Relaxed structures from a DFT study of a free-standing (100) film of 6 cation layers cut from polar orthorhombic (Pca21) Hf0.5Zr0.5O2; polar axis c, Hf and Zr in alternate planes, with 2 NH3 taken up on each face per 26 Å² cell

They can include metastable forms, forms that only their symmetry keeps from distorting, and reference structures, such as a clean host or a free molecule. Many lattices were held, and may come from another functional. Learned potentials proposed many of the starting structures, and made any amorphous part.

A film (12 H, 6 Hf, 4 N, 24 O and 6 Zr atoms), relaxed in r2SCAN+rVV10:
52
Lattice="5.0387 0 0 0 5.0614 0 0 0 33.6" pbc="T T F"
H 0.33 3.001 7.023
H 2.171 4.335 7.144
N 0.079 2.67 7.947
H 2.224 0.727 7.985
H 0.289 1.67 8.024
N 2.44 4.788 8.009
H 4.1 2.734 8.07
H 3.458 4.726 8.124
O 2.559 2.26 9.16
O 4.969 0.135 9.318
Zr 1.271 3.681 9.881
Hf 3.716 1.201 10.452
O 4.834 2.832 10.943
O 2.351 4.873 11.206
O 2.437 2.347 11.813
O 4.746 0.353 12.139
Zr 3.713 3.674 12.712
Hf 1.321 1.155 13.042
O 0.305 2.885 13.606
O 2.67 4.939 14.019
O 2.668 2.397 14.389
O 0.298 0.381 14.783
Zr 1.321 3.665 15.372
Hf 3.688 1.132 15.681
O 4.699 2.895 16.235
O 2.343 4.934 16.701
O 2.348 2.384 17.011
O 4.726 0.371 17.413
Zr 3.711 3.655 18.01
Hf 1.34 1.11 18.319
O 0.329 2.874 18.867
O 2.682 4.918 19.325
O 2.672 2.357 19.69
O 0.287 0.325 20.039
Zr 1.315 3.652 20.653
Hf 3.702 1.084 20.969
O 4.738 2.805 21.51
O 2.43 4.845 21.905
O 2.377 2.266 22.484
O 4.864 0.239 22.696
Zr 3.758 3.654 23.247
Hf 1.321 1.053 23.76
O 0.007 2.573 24.332
O 2.595 4.72 24.534
H 3.503 2.1 25.491
H 4.148 0.128 25.552
N 2.483 2.157 25.6
H 0.359 4.145 25.638
N 0.13 0.081 25.671
H 2.259 3.155 25.652
H 2.22 1.676 26.451
H 0.38 0.458 26.577

A film (12 H, 6 Hf, 4 N, 24 O and 6 Zr atoms), relaxed in r2SCAN+rVV10:
52
Lattice="5.0387 0 0 0 5.0614 0 0 0 34.6" pbc="T T F"
H 0.287 2.881 7.02
H 2.228 4.431 7.02
N 0.06 2.586 7.962
N 2.455 4.728 7.962
H 2.252 0.666 8.081
H 0.262 1.587 8.083
H 4.086 2.657 8.112
H 3.468 4.657 8.113
O 4.995 0.117 9.337
O 2.559 2.137 9.336
Zr 1.258 3.658 9.838
Hf 3.777 1.128 10.577
O 4.956 2.752 11.044
O 2.599 4.564 11.043
O 4.915 0.241 12.221
O 2.638 2.015 12.219
Zr 3.776 3.659 12.729
Hf 1.257 1.13 13.4
O 0.12 2.762 13.922
O 2.394 4.56 13.92
O 0.114 0.243 15.044
O 2.403 2.02 15.042
Zr 1.259 3.662 15.586
Hf 3.778 1.133 16.233
O 4.909 2.759 16.77
O 2.647 4.57 16.768
O 4.93 0.241 17.876
O 2.624 2.027 17.874
Zr 3.777 3.665 18.425
Hf 1.258 1.135 19.071
O 0.134 2.763 19.603
O 2.383 4.568 19.602
O 0.1 0.247 20.721
O 2.418 2.023 20.72
Zr 1.259 3.666 21.259
Hf 3.778 1.135 21.923
O 4.9 2.763 22.427
O 2.656 4.568 22.427
O 4.972 0.24 23.595
O 2.584 2.029 23.595
Zr 3.778 3.665 24.082
Hf 1.259 1.134 24.804
O 5.01 2.643 25.319
O 2.545 4.687 25.319
H 4.095 0.146 26.5
H 3.46 2.123 26.501
H 2.242 3.194 26.539
H 0.273 4.136 26.538
N 0.071 0.076 26.643
N 2.445 2.192 26.644
H 0.302 0.385 27.58
H 2.213 1.882 27.58
